Calculations on a Ga atom (bonded to 4 O; 3.61 Å from the defect) at an O vacancy (charge 0; the missing O was bonded to 1 In, 1 Ga and 2 Zn; nearest metals In at 1.5 Å, Zn at 1.8 Å, Ga at 2.0 Å, Zn at 2.5 Å and Ga at 3.6 Å) in amorphous oxide with a metal composition of In:Ga:Zn = 1:3:2 with r2SCAN (remark: not checked against measurements; a learned potential made the glass; with the core hole its sign may differ) yield an initial-state chemical shift of the Ga 1s binding energy from its mean in the defect-free film of 0.15 eV and an initial-state Ga 1s core-level shift (CLS) from the same atom's binding energy in the pristine structure of 0.05 eV.
With r2SCAN, we obtain for a Ga atom (bonded to 4 O; 2.72 Å from the defect) at an O vacancy (charge +2; the missing O was bonded to 2 Ga; nearest metals Ga at 2.7 Å, Ga at 2.7 Å, Ga at 2.9 Å, Ga at 2.9 Å and Ga at 3.4 Å) in a-InGaO (In:Ga = 1:5) (remark: not checked against measurements; a learned potential made the glass; includes a lasting rearrangement of the glass; without the cell's charged background, about 0.2 eV higher per unit of positive charge; with the core hole its sign may differ) an initial-state chemical shift of the Ga 1s binding energy from its mean in the defect-free film of -0.27 eV and an initial-state Ga 1s core-level shift (CLS) from the same atom's binding energy in the pristine structure of -0.20 eV.